Computed values

Within RPBE on r²SCAN geometries, silicon in place of an hafnium atom in amorphous Hf<sub>41</sub>Si<sub>11</sub>N<sub>48</sub> (averaged over sites) (remark: not checked against measurements; a learned potential made the glass; some hops don't start from their lowest state; sites were chosen for an easy hop of the host's atom) is found to have a migration barrier into a neighboring Hf vacancy of 0.74 eV.